Relaxed structures from a DFT study of a free-standing (0001) film of 6 cation layers cut from wurtzite (P63mc) AlN; 2×2 cell, with 1 × (NH2⁻ added on the positive face and H⁺ added on the negative face) per 33 Å² cell

They can include metastable forms, forms that only their symmetry keeps from distorting, and reference structures, such as a clean host or a free molecule. Many lattices were held, and may come from another functional. Learned potentials proposed many of the starting structures, and made any amorphous part.

A film (24 Al, 3 H and 25 N atoms), relaxed in r2SCAN+rVV10:
52
Lattice="6.2034 0 0 3.1017 5.3723 0 0 0 30" pbc="T T F"
H 1.553 0.897 7.015
N 1.556 0.895 8.038
N 4.658 0.896 8.228
N 3.108 3.58 8.233
N 6.208 3.579 8.232
Al 7.759 4.476 8.517
Al 3.128 1.801 8.565
Al 6.188 1.801 8.569
Al 4.658 4.453 8.565
N 3.083 1.775 10.526
N 6.231 1.775 10.532
N 4.659 4.505 10.526
N 7.758 4.478 10.544
Al 3.107 3.581 10.947
Al 4.655 0.894 10.958
Al 6.208 3.582 10.954
Al 1.557 0.895 11.059
N 4.653 0.896 12.948
N 3.111 3.58 12.929
N 6.206 3.58 12.94
N 1.557 0.895 12.986
Al 3.111 1.801 13.428
Al 6.2 1.794 13.425
Al 4.655 4.467 13.423
Al 7.763 4.471 13.402
N 3.103 1.808 15.399
N 6.201 1.789 15.375
N 4.655 4.472 15.385
N 7.769 4.463 15.388
Al 1.549 0.895 15.848
Al 4.652 0.889 15.844
Al 3.117 3.59 15.875
Al 6.207 3.576 15.854
N 1.544 0.896 17.788
N 4.632 0.879 17.765
N 6.205 3.571 17.792
N 3.14 3.601 18.013
Al 3.096 1.741 18.301
Al 6.176 1.771 18.281
Al 7.712 4.492 18.306
Al 4.74 4.524 18.359
N 6.115 1.736 20.15
N 3.069 1.772 20.253
Al 3.142 3.601 20.29
N 7.726 4.453 20.256
N 4.733 4.52 20.461
Al 4.605 0.865 20.788
Al 1.482 1.033 20.9
Al 6.291 3.448 20.901
N 7.206 2.365 22.362
H 6.498 1.956 22.976
H 1.702 2.769 22.985

A film (24 Al, 3 H and 25 N atoms), relaxed in r2SCAN+rVV10:
52
Lattice="6.2034 0 0 3.1017 5.3723 0 0 0 31" pbc="T T F"
H 1.538 0.887 6.98
N 1.538 0.892 8.002
N 4.64 0.902 8.009
Al 7.742 4.51 8.168
N 3.054 3.586 8.483
N 6.226 3.586 8.484
Al 3.137 1.725 8.605
Al 6.143 1.726 8.605
Al 4.64 4.501 8.634
N 3.075 1.714 10.54
N 6.204 1.715 10.541
Al 3.053 3.573 10.523
Al 6.226 3.573 10.524
N 4.64 4.511 10.582
N 7.741 4.43 11.093
Al 1.538 0.885 11.242
Al 4.639 0.956 11.22
Al 7.742 4.407 13.035
N 1.538 0.898 13.117
N 4.64 0.932 13.111
N 3.056 3.587 13.645
N 6.225 3.586 13.645
Al 3.096 1.724 13.803
Al 6.183 1.723 13.804
Al 4.641 4.525 13.787
N 3.085 1.724 15.711
N 6.195 1.723 15.712
Al 3.044 3.6 15.667
Al 6.237 3.6 15.668
N 4.641 4.523 15.737
N 7.743 4.442 16.281
Al 1.539 0.886 16.407
Al 4.64 0.963 16.416
Al 7.741 4.406 18.217
N 1.537 0.902 18.282
N 4.638 0.937 18.308
N 3.06 3.588 18.807
N 6.216 3.59 18.802
Al 3.081 1.742 18.966
Al 6.195 1.743 18.96
Al 4.638 4.527 18.969
Al 6.244 3.611 20.844
N 3.084 1.726 20.891
N 6.195 1.728 20.882
Al 3.034 3.611 20.851
N 4.639 4.52 20.914
Al 4.642 0.846 21.302
N 7.739 4.444 21.416
Al 1.533 0.87 21.632
N 1.474 0.883 23.432
H 1.59 0.066 24.012
H 1.478 1.704 24.02

A film (24 Al, 3 H and 25 N atoms), relaxed in r2SCAN+rVV10:
52
Lattice="6.2034 0 0 3.1017 5.3723 0 0 0 30.5" pbc="T T F"
H 1.55 0.925 6.978
N 1.566 0.916 8.001
N 4.684 0.91 8.111
N 6.232 3.591 8.116
Al 7.748 4.511 8.085
N 3.094 3.616 8.435
Al 3.16 1.755 8.544
Al 6.187 1.829 8.549
Al 4.738 4.489 8.545
Al 3.061 3.634 10.367
N 3.083 1.785 10.532
N 6.231 1.801 10.52
N 4.673 4.54 10.534
Al 4.659 0.976 11.039
Al 6.162 3.576 11.036
N 7.786 4.487 11.004
Al 1.55 0.925 11.128
Al 7.808 4.47 12.891
N 1.548 0.925 13.066
N 4.665 0.954 13.068
N 6.181 3.575 13.058
Al 3.113 1.757 13.624
Al 6.202 1.816 13.643
N 3.077 3.619 13.564
Al 4.712 4.522 13.614
Al 3.063 3.645 15.449
N 3.099 1.784 15.635
N 6.209 1.814 15.619
N 4.697 4.532 15.589
N 7.804 4.492 16.145
Al 1.557 0.907 16.188
Al 4.647 0.972 16.176
Al 6.157 3.597 16.178
Al 7.822 4.456 18.034
N 1.548 0.912 18.121
N 6.171 3.594 18.14
N 4.618 0.94 18.267
Al 3.046 1.823 18.712
Al 6.217 1.831 18.666
N 3.116 3.667 18.731
Al 4.748 4.541 18.822
N 6.163 1.748 20.518
Al 4.608 0.788 20.654
N 3.059 1.752 20.703
Al 3.084 3.627 20.679
N 4.75 4.494 20.92
N 7.775 4.468 21.209
Al 1.485 0.984 21.312
Al 6.295 3.43 21.362
N 7.071 2.128 22.847
H 6.363 1.64 23.396
H 1.52 2.52 23.522

A film (24 Al, 3 H and 25 N atoms), relaxed in r2SCAN+rVV10:
52
Lattice="6.2034 0 0 3.1017 5.3723 0 0 0 30.8" pbc="T T F"
H 1.528 0.876 6.997
N 1.528 0.896 8.02
N 3.082 3.599 8.134
N 6.178 3.6 8.134
Al 7.732 4.452 8.106
N 4.63 0.869 8.453
Al 3.052 1.856 8.563
Al 6.208 1.857 8.563
Al 4.63 4.442 8.569
Al 4.63 0.833 10.385
N 4.629 4.494 10.54
N 3.039 1.775 10.551
N 6.221 1.775 10.551
N 7.731 4.498 11.022
Al 1.528 0.879 11.147
Al 3.127 3.545 11.056
Al 6.132 3.545 11.056
Al 7.731 4.523 12.91
N 1.527 0.877 13.086
N 3.115 3.559 13.079
N 6.143 3.559 13.079
N 4.629 0.85 13.588
Al 3.033 1.816 13.642
Al 6.225 1.816 13.641
Al 4.629 4.459 13.655
Al 4.63 0.82 15.473
N 3.044 1.793 15.639
N 6.215 1.794 15.639
N 4.629 4.468 15.623
Al 1.527 0.887 16.198
Al 3.124 3.537 16.198
Al 6.133 3.537 16.198
N 7.73 4.492 16.154
Al 7.73 4.536 18.038
N 1.526 0.883 18.128
N 3.11 3.559 18.23
N 6.147 3.559 18.23
N 4.628 0.857 18.689
Al 3.031 1.783 18.745
Al 6.225 1.783 18.745
Al 4.629 4.498 18.736
Al 4.628 0.847 20.632
N 3.029 1.808 20.717
N 6.226 1.807 20.717
N 4.628 4.51 20.683
Al 3.042 3.606 20.95
Al 6.213 3.605 20.951
N 7.729 4.505 21.226
Al 1.526 0.926 21.425
N 1.524 0.967 23.229
H 0.706 0.822 23.802
H 2.342 0.822 23.803
